Simulation summary

| Compound | Symmetry | System | Functional | Remark | Result |
|---|---|---|---|---|---|
| Ag2 Ga1 Ge1 O6 Y1 | #5 | on the lattice of Ag2InGaGeO6 | r2SCAN | - | threshold energy for strong absorption (10 per micrometer) 4.157 eV; reflectivity R(λ = 589 nm) 12.72 %; n at 589 nm 2.108; Im(ñ) at 589 nm 0.004; n at 193 nm 1.843; Im(ñ) at 193 nm 0.907 |
| BaFeTeO6 | P312 | - | PET-OMat-S+D3(BJ) (machine-learned potential) | without LO-TO splitting | highest phonon wavenumber at q = 0 (without LO–TO splitting) 664 1/cm |